At the the Bethe-Salpeter equation (on r²SCAN's bands, from G0W0's gap) level, AsHS₂ in No. 33 (gap: G0W0) shows a calculated optical gap (first bright exciton, based on the G₀W₀ band gap) of 3.49 eV.
At the the Bethe-Salpeter equation (on r²SCAN's bands, from G0W0's gap) level, Hf3TiO8 in I-42m shows a calculated optical gap (first bright exciton, based on the G₀W₀ band gap) of 4.92 eV.
According to the Bethe-Salpeter equation (on r²SCAN's bands, from G0W0's gap), BiTa₇O₁₉ in No. 188 has a calculated optical gap (first bright exciton, based on the G₀W₀ band gap) of 4.49 eV.
At the the Bethe-Salpeter equation (on r²SCAN's bands, from G0W0's gap) level, BaGeTeO₆ in No. 188 shows a calculated optical gap (first bright exciton, based on the G₀W₀ band gap) of 5.72 eV.
At the the Bethe-Salpeter equation (on r²SCAN's bands, from G0W0's gap) level, Na₃NdBr₆ in No. 146 (remark: 4f levels left out) shows a calculated optical gap (first bright exciton, based on the G₀W₀ band gap) of 5.91 eV.
At the the Bethe-Salpeter equation (on r²SCAN's bands, from G0W0's gap) level, RhBO3 in R-3c shows a calculated optical gap (first bright exciton, based on the G₀W₀ band gap) of 2.69 eV.
According to the Bethe-Salpeter equation (on r²SCAN's bands, from G0W0's gap), K2NiF4-type CaNdAlO₄ in No. 107 (remark: 4f levels left out) has a calculated optical gap (first bright exciton, based on the G₀W₀ band gap) of 5.73 eV.
At the the Bethe-Salpeter equation (on r²SCAN's bands, from G0W0's gap) level, strontium orthogermanate in No. 14 shows a calculated optical gap (first bright exciton, based on the G₀W₀ band gap) of 5.95 eV.
According to the Bethe-Salpeter equation (on r²SCAN's bands, from G0W0's gap), aragonite-type neodymium borate (remark: 4f levels left out) has a calculated optical gap (first bright exciton, based on the G₀W₀ band gap) of 6.85 eV.
According to the Bethe-Salpeter equation (on r²SCAN's bands, from G0W0's gap), Ca₃Ga₂O₆ in No. 166 (gap: G0W0) has a calculated optical gap (first bright exciton, based on the G₀W₀ band gap) of 4.61 eV.
According to the Bethe-Salpeter equation (on r²SCAN's bands, from G0W0's gap), NaCl-type baria has a calculated optical gap (first bright exciton, based on the G₀W₀ band gap) of 3.66 eV.
According to the Bethe-Salpeter equation (on r²SCAN's bands, from G0W0's gap), Zn2TiO4 in P4322 has a calculated optical gap (first bright exciton, based on the G₀W₀ band gap) of 4.23 eV.